Simulation summary

MoTaTe₄ (Pm, no. 6); r²SCAN+rVV10; volumetric mass density: 8.34 g cm⁻³; ΔE vs. competing phases: 22 meV per atom; E_coh per atom: 4.40 eV atom⁻¹; D(EF): 0.50 per eV per atom
CsPt₂Se₃ (R3̄m, no. 166); DD-r²SCANH with spin-orbit coupling; calculated E_gap: 1.6 eV
Cl₉Rb₃Zr₂ (R3̄c, no. 167); r²SCAN+rVV10; atomic volume: 28 Å^3/atom
ClGaS (I4₁md, no. 109); PBE; volumetric mass density: 2.94 g cm⁻³; ΔE vs. competing phases: 15 meV per atom; E_coh per atom: 3.27 eV atom⁻¹
B₂CdO₄ (P2₁/c, no. 14); r2SCAN; atomic volume: 11 Å^3/atom
FeGd₂I₂ (P3̄m1, no. 164); r²SCAN+rVV10; atomic volume: 31 Å^3/atom
Cs₂HoI₆Na (I4/m, no. 87); r²SCAN+rVV10; atomic volume: 44 Å^3/atom
K3Fe4S6 (C2/m); r2SCAN; net spin moment: 0.0 μ_B/atom
CrLiSe₂ (I4₁/amd, no. 141); PBE; calculated E_gap: 0.0 eV
Cs3Ag3P2 (Cmcm); HSE06; calculated E_gap: 1.7 eV
CoGe₂Y₂ (C2/m, no. 12); PBE; atomic volume: 20 Å^3/atom
kieserite-type FeSO₄·H₂O; r²SCAN+U; shear modulus μ: 25 GPa; E-modulus: 64 GPa